DFT results

According to HSE06-D3(BJ)//r²SCAN+rVV10, the etch step (*O)3SiCl + HCl(g) + H2O(g) → (*O)2SiCl2 + *OH + H2O(g) (HCl breaking the Si-O back bond, with H2O as the proton's relay) on α-cristobalite SiO2(101) with 4.9 single silanols per nm² (1.63 nm² cell) (remark: r2SCAN+rVV10 missed its lab check on barriers; a better way to the gas may need less; a higher saddle may lie on the way; a lower path may exist; a proton is already shared or passed in the adsorbed state) has a maximum energy increase from any state to any later state along the reaction path, counting desorption of 2.25 eV.
At the RPBE on rescaled rev-vdW-DF2 geometries level, inward diffusion of O at the stepped Rh(211) surface (the most weakly bound atom of an adsorbed layer of 9.9 O atoms/nm² (7 per cell), with the others left on the surface, from its most stable site on the surface to that up to 2.15 Å deep) (remark: not checked against measurements; the saddle leads to a state with another adatom moved) shows an overall classical barrier height (ZPE excluded) of 1.38 eV.
According to rev-vdW-DF2, bulkward diffusion of H at δ-Ni2Si(100) (Ni termination) (axes b < a < c, the most weakly bound atom of an adsorbed layer of 9.6 H atoms/nm² (5 per cell), with the others left on the surface, from its most stable site on the surface to that up to 2.15 Å deep) (remark: not checked against measurements; metastable, as a structure with two adatoms bonded lies lower) has an overall classical barrier height (ZPE excluded) of 1.22 eV, a ΔZPE‡ of -0.02 eV and a frequency factor at 300 °C of 8e+12 s⁻¹.
According to BEEF-vdW on rescaled rev-vdW-DF2 geometries, inward N diffusion at the C54 TiSi2(131) surface with Si/Ti termination (axes a < b < c, the most weakly bound atom of an adsorbed layer of 9.5 N atoms/nm² (7 per cell), with the others left on the surface, from its most stable site up to 2.15 Å deep to that 2.15 to 4.3 Å deep) (remark: not checked against measurements; the layer reconstructs the surface, and other reconstructions may be lower) has an overall classical barrier height (ZPE excluded) of 2.06 eV.
According to RPBE on rescaled rev-vdW-DF2 geometries, out-diffusion of Cl toward the Al-terminated γ-TiAl(110) surface (indices of the four-atom cell, 1.5 Cl atoms/nm², from its most stable site up to 2.15 Å deep to that on the surface) (remark: not checked against measurements; metastable, as a structure with a displaced host atom lies lower; the saddle leads to a state with a displaced host atom) has an overall classical barrier height (ZPE excluded) of 0.16 eV.
According to r²SCAN+rVV10, the etch step *Al + *OH + HI(g) → *Al-I + H2O(g) (HI turning OH into H2O) on hydroxylated α-Al2O3(1-102), with 4.1 terminal OH and 4.1 bridging OH per nm² (1.22 nm² cell) (remark: not checked against measurements; a better way to the gas may need less; no saddle was found) has a maximum energy increase from any state to any later state along the reaction path, counting desorption of 1.53 eV.
According to r²SCAN+rVV10, the etch step (*Si)2(*SiH)Si• + FNO(g) → (*Si)2(*SiH)SiF + NO(g) (the dangling bond taking F from FNO) on Si(100)(2×1) with two H atoms per dimer (one on each Si) (1.18 nm² cell) (remark: this method missed its lab check on barriers; no saddle was found; other bonds change too; semilocal DFT tends to lower or remove radicals' barriers) has a maximum energy increase from any state to any later state along the reaction path, counting desorption of 1.65 eV.
According to rev-vdW-DF2//r²SCAN+rVV10, the etch step *InF2 + *O + HF(g) + H2O(g) → *InF2-F + *O-H + H2O(g) (HF splitting its H-F bond over InF2 and O, with H2O as the proton's relay) on fluorinated bixbyite In2O3(111), with 3.4 bridging F per nm² (1.78 nm² cell) (remark: not checked against measurements; no saddle was found; the barrier from the intact adsorbed state is unknown) has a maximum energy increase from any state to any later state along the reaction path, counting desorption of 0.58 eV.
At the RPBE//r²SCAN+rVV10 level, the ligand transfer Cl* + Hdmae → dmae* + HCl (dmae = 2-dimethylaminoethoxide), which hands dmae to a top Cu atom (originally bonded to 3 Cl) on CuCl (110) surface (1.60 nm² cell) (remark: r2SCAN+rVV10 missed its lab check on barriers; a bond has opened before the start, over an unknown barrier; a lower path may exist; other bonds change too; the product has a lower form; the saddle may be that of another motion; the whole slab distorted, so it may not be the real surface) shows a highest overall barrier between any state and a later state, with the desorption step counted of 2.09 eV.
According to rev-vdW-DF2, inward diffusion of Si at the Al-terminated θ-CuAl2(001) surface (1.4 Si atoms/nm², from its most stable site on the surface to that 2.15 to 5 Å deep) (remark: not checked against measurements; the saddle leads to a state with a displaced host atom) has an overall classical barrier height (ZPE excluded) of 1.94 eV.
At the rev-vdW-DF2//r²SCAN+rVV10 level, the ligand transfer F* + SiCl2(CH3)2 → Cl* + SiFCl(CH3)2, which hands Cl to a top Hf atom (originally bonded to 6 F) on HfF4 (100) surface (1.52 nm² cell) (remark: r2SCAN+rVV10 missed its lab check on barriers; a more strongly bound state lies off this path) shows a highest overall barrier between any state and a later state, with the desorption step counted of 0.96 eV.
According to rev-vdW-DF2//r²SCAN+rVV10, the etch step (*Ge)2(*GeH)Ge• + Cl2(g) → (*Ge)2(*GeH)GeCl + Cl(g) (the dangling bond taking Cl from Cl2) on Ge(100)(2×1) with two H atoms per dimer (one on each Ge) (1.28 nm² cell) (remark: r2SCAN+rVV10 missed its lab check on barriers; no saddle was found; other bonds change too; semilocal DFT tends to lower or remove radicals' barriers; the barrier from the intact adsorbed state is unknown) has a maximum energy increase from any state to any later state along the reaction path, counting desorption of 1.78 eV.
At the RPBE on rescaled rev-vdW-DF2 geometries level, indiffusion of atomic chlorine at the aluminum/rhodium-terminated RhAl(110) surface (1.3 Cl atoms/nm², from its most stable site on the surface to that 2.15 to 4.3 Å deep) (remark: not checked against measurements; the saddle leads to a state with a displaced host atom) shows an overall classical barrier height (ZPE excluded) of 8.18 eV.
According to ωB97M-V//r²SCAN+rVV10, the reaction O-H* + Zn(acac)2 → O-Zn(acac)* + Hacac (first ligand exchange) on hydroxylated (0001) surface of wurtzite-type ZnO, bearing 5.6 bridging OH groups per square nanometre (1.08 nm² cell) (remark: r2SCAN+rVV10 missed its lab check on barriers; the polar slab has an unscreened field) has an energetic span δE, max(Ej − Ei) with state j after state i, desorption included of 2.18 eV.
At the HSE06-D3(BJ)//r²SCAN+rVV10 level, the etch step *Zr + *OH + HCl(g) → *Zr-Cl + H2O(g) (HCl turning OH into H2O; once the site has reacted with 1 HCl) on bare (001)-oriented monoclinic ZrO2 surface (1.07 nm² cell) (remark: not checked against measurements; a higher saddle may lie on the way; a lower path may exist; includes a rearrangement after desorption; the reference surface relaxed to a lower form; the surface is metastable, as it has a lower form) shows a maximum energy increase from any state to any later state along the reaction path, counting desorption of 0.51 eV.
At the ωB97M-V//r²SCAN+rVV10 level, the ligand transfer F* + SiCl3(CH3) → Cl* + SiFCl2(CH3), which hands Cl to a top Sc atom (originally bonded to 5 F) on 5-fold site on the ScF3(100) surface (1.62 nm² cell) (remark: r2SCAN+rVV10 missed its lab check on barriers; a more strongly bound state lies off this path; the barrier may be largely the molecule's release from another site) shows a highest overall barrier between any state and a later state, with the desorption step counted of 0.51 eV.
According to RPBE on rescaled rev-vdW-DF2 geometries, outward diffusion of N at the W(100) surface (1.2 N atoms/nm², from its most stable site 2.15 to 4.3 Å deep to that up to 2.15 Å deep) (remark: the same calculation in rev-vdW-DF2 missed its lab check) has an overall classical barrier height (ZPE excluded) of 0.77 eV.
According to HSE06-D3(BJ)//r²SCAN+rVV10, the reaction O-Ti(OtBu)3* + H2O → O-Ti(OH)(OtBu)2* + tBuOH (co-reactant's ligand exchange; following O-H* + Ti(OtBu)4 → O-Ti(OtBu)3* + tBuOH; the grafted Ti is bonded to one O and one OH of the surface) on hydroxylated anatase TiO2(001), with 4.7 terminal OH per nm² (1.28 nm² cell) (remark: r2SCAN+rVV10 missed its lab check on barriers; the path ends above the lowest product, and the step's own rise may be far lower) has an energetic span δE, max(Ej − Ei) with state j after state i, desorption included of 1.07 eV.
According to rev-vdW-DF2//r²SCAN+rVV10, the reaction O-H* + In(acac)3 → O-In(acac)2* + Hacac (first ligand exchange) on hydroxylated β-Ga2O3 substrate, (010) face, OH site density 5.8 nm^-2 (terminal) and 5.8 nm^-2 (bridging) (1.37 nm² cell) (remark: r2SCAN+rVV10 missed its lab check on barriers; the saddle may be that of another motion) has an energetic span δE, max(Ej − Ei) with state j after state i, desorption included of 0.97 eV.
At the HSE06-D3(BJ)//r²SCAN+rVV10 level, the etch step (*C)3CH + F(g) → (*C)3C• + HF(g) (F• taking H) on diamond(111), with one H on each top C atom (0.88 nm² cell) (remark: this method missed its lab check on barriers; no saddle was found; semilocal DFT tends to lower or remove radicals' barriers) shows a highest overall barrier between any state and a later state, with the desorption step counted of 0.42 eV.
At the ωB97M-V//r²SCAN+rVV10 level, the reaction B2H6(g) → BH3* + BH3(g) (dissociative adsorption; one BH3 stays on the Si atom) at the two atoms of one dimer (bare Si and bare Ge) on 2×1-reconstructed Si(001), otherwise H-terminated (2.36 nm² cell) (remark: r2SCAN+rVV10 missed its lab check on barriers; a lower path may exist; no saddle was found; the path ends above the lowest product, and the step's own rise may be far lower) shows an energetic span δE, max(Ej − Ei) with state j after state i, desorption included of 1.03 eV.
At the r²SCAN+rVV10 level, the etch step *Hf + *OH + HF(g) + NH3(g) → *Hf-F + H2O(g) + NH3(g) (HF turning OH into H2O, with NH3 as the proton's relay) on hydroxylated monoclinic HfO2(001), with 7.6 bridging OH per nm² (1.06 nm² cell) (remark: not checked against measurements; a barrierless path may exist; a better way to the gas may need less; a higher saddle may lie on the way; the saddle covers only a later part of the step) shows a highest overall barrier between any state and a later state, with the desorption step counted of 2.54 eV.
According to r²SCAN+rVV10 on rescaled rev-vdW-DF2 geometries, subsurface H migration toward the (10-11) surface of Ru (1.5 H atoms/nm², from its most stable site 2.15 to 4.3 Å deep to that up to 2.15 Å deep) (remark: the same calculation in rev-vdW-DF2 missed its lab check) has an overall classical barrier height (ZPE excluded) of 0.52 eV.
According to RPBE on rescaled rev-vdW-DF2 geometries, diffusion of subsurface N toward the Si-terminated NbSi2(10-12) surface (the most weakly bound atom of an adsorbed layer of 4.9 N atoms/nm² (5 per cell), with the others left on the surface, from its most stable site up to 2.15 Å deep to that on the surface) (remark: not checked against measurements) has an overall classical barrier height (ZPE excluded) of 0.49 eV.